DFT results

Sr3SeTe2 (C2/m), P_{Se} defect, 1 in 5
functional: DD-PBE0
computed widest gap near the Fermi level: 1.399 eV
computed gap between filled and empty levels: 1.103 eV
net spin moment of the cell: 1 μB
largest spin moment on one atom: 0.296 μB

NbPt6Ni2 (C2/m), (100) face, 16.5 Å film
functional: HSE12s
computed band gap: 0.00 eV

TiO2-II (Pbcn), Co_{Ti} defect, 6.25% Co
functional: DFT (LDA)
net spin moment of the cell: 5 μB
largest spin moment on one atom: 3.002 μB

V2Fe3Pt3 (C222)
functional: optB88-vdW
remark: doubtful
magnetic moment: 0.65 μB/atom

LiH3Se2O6 (P1)
functional: DFT (PBEsol)
remark: doubtful: it relaxed to a cell whose proportions differ from the given one's by over 8%
computed widest gap near the Fermi level: 4.350 eV
computed gap between filled and empty levels: 4.350 eV
expt.: LiH3Se2O6 (Pc): optical gap 4.9 eV (single crystal, 298 K, approximate value, optical absorption edge)

Rb3PoH (R-3m), I substituting for Po, 1 in 7
functional: hybrid DFT (HSE06)
remark: doubtful: differences from other cells or methods may come from unequal k-meshes, smearings or other settings
computed widest gap near the Fermi level: 2.635 eV

Hf2TaS5Te (Cm), 2D sheet, 2 layers
functional: HSE06+D3(BJ)
computed band gap: 0.00 eV

Ta5Mo4Ni (P4/mmm), (110) face, 4.5 Å film
functional: BEEF-vdW
work function: 4.68 eV

CaV2O5 (Pmmn), Fe_{Ca} defect, 1 in 4
functional: TASK
remark: not the ground state
computed widest gap near the Fermi level: 0.255 eV
computed gap between filled and empty levels: 0.255 eV

LaNbO4 (Cmc21), (010) face, 14.6 Å film
functional: DFT (PBEsol)
ionization potential: 6.34 eV

CaMn2SnO6 (R3)
functional: BEEF-vdW
largest spin moment on one atom: 4.371 μB

MoIr2Co (Cmcm), Rh_{Co} defect, 1 in 8
functional: DFT (r2SCAN)
lattice constant a: 5.413 Å
lattice constant b: 9.321 Å
lattice constant c: 4.291 Å
mean distance from the doped site to its 12 nearest neighbours: 2.691 Å
change in volume per atom: 0.824 %

Sr2Pd2In3 (C2/m), (001) face, 20.9 Å film
functional: hybrid DFT (HSE06)
computed band gap: 0.00 eV

ordered MgHf0.5Zr0.5N2 (P2/m), Y_{Zr} defect, 1 in 4
functional: PET-OMat-S (machine-learned potential)
substitution energy: 1.73 eV

LaAuZn2Ge (I4mm)
functional: DFT (PBEsol)
volume: 19.6 Å³/atom

TlCdSbBr6 (P312), (11-20) face, 7.1 Å film
functional: HISS
computed smallest direct gap: 4.432 eV